DFT results

Formula; Symmetry; System; Functional; Remark; Mean electron effective mass [m_e]
Pb₂ZrTiO₆; Pmm2; -; LDA; doubtful; 0.95
HfZrO₄; R3̄m; at 6 GPa; r2SCAN; -; 0.92
GeTi3O8; R3m; +2.4% biaxial strain in the (0001) plane; PBEsol; -; 1.32
Na2BiSbO6; R3; -; PBEsol; -; 0.68